{"formula": "alpha-Al2O3", "sg": "R-3c", "case": "complex of an interstitial H atom and a Zr atom occupying an Al lattice site, charge -1, spin 1/2, about C1 symmetry, nucleus: O with 3 Al at 1.82 to 1.92 Å and 1 Zr at 2.07 Å, 2.07 Å from the atom with the most spin", "xc": "hybrid DFT (HSE06)", "isotropic ¹⁷O hyperfine coupling a [MHz]": 0.73, "axial ¹⁷O hyperfine coupling b (A∥ = a + 2b) [MHz]": -4.69, "quadrupole coupling eQVzz/h of ¹⁷O [MHz]": 2.69, "field-gradient asymmetry η": 0.68, "net spin on the atom (in its Voronoi cell) [electrons]": 0.044, "net p spin on the atom (in its PAW sphere) [electrons]": 0.011}
{"formula": "MgO", "case": "complex of a vacancy on the O sublattice and a N atom occupying an O lattice site, charge 0, spin 1/2, about C2v symmetry, nucleus: O with 6 Mg at 2.06 to 2.14 Å, 3.68 Å from the atom with the most spin, mean of 4 alike", "xc": "hybrid DFT (HSE06)", "isotropic ¹⁷O hyperfine coupling a [MHz]": -8.02, "axial ¹⁷O hyperfine coupling b (A∥ = a + 2b) [MHz]": -2.00, "quadrupole coupling eQVzz/h of ¹⁷O [MHz]": 0.71, "field-gradient asymmetry η": 0.73, "net spin on the atom (in its Voronoi cell) [electrons]": 0.012, "net s spin on the atom (in its PAW sphere) [electrons]": 0.001}
{"formula": "HfSiO4", "sg": "I4_1/amd", "case": "complex of a vacancy on the O sublattice and a P atom occupying a Si lattice site, charge 0, spin 1/2, about Cs symmetry, nucleus: O with 1 P at 1.64 Å and 2 Hf at 2.14 to 2.24 Å, 4.3 Å from the atom with the most spin, mean of 2 alike", "xc": "hybrid DFT (HSE06)", "remark": "this charge is never the stable one", "isotropic ¹⁷O hyperfine coupling a [MHz]": -36.2, "axial ¹⁷O hyperfine coupling b (A∥ = a + 2b) [MHz]": -4.67, "quadrupole coupling eQVzz/h of ¹⁷O [MHz]": -4.77, "field-gradient asymmetry η": 0.66, "net spin on the atom (in its Voronoi cell) [electrons]": 0.030, "net s spin on the atom (in its PAW sphere) [electrons]": 0.004}
{"formula": "ferroelectric orthorhombic HfO2", "case": "complex of a Ta atom occupying a Hf lattice site and an Al atom occupying a Hf lattice site, charge +1, spin 1/2, about C1 symmetry, nucleus: O with 3 Hf at 2.02 to 2.22 Å, 2.68 Å from the atom with the most spin", "xc": "PBEsol on HSE06 geometries", "remark": "the electron may be partly the host's own", "isotropic ¹⁷O hyperfine coupling a [MHz]": -7.67, "axial ¹⁷O hyperfine coupling b (A∥ = a + 2b) [MHz]": -13.2, "quadrupole coupling eQVzz/h of ¹⁷O [MHz]": 1.71, "net spin on the atom (in its Voronoi cell) [electrons]": 0.083}